DFT results

Calculations on the WHCl + H channel of gas-phase WH₂Cl dissociation with PBE0-D3(BJ)//ωB97X-D3(BJ) (remark: not checked against measurements) yield a ΔE_diss(0 K) of 2.86 eV.
With B2GP-PLYP-D3(BJ)//ωB97X-D3(BJ), we obtain for the reaction VCl₃I(g) + e⁻ → VCl₂I⁺(g) + Cl⁻(g) + e⁻ (remark: not checked against measurements) a 0 K thermochemical limit for the reaction of 8.39 eV.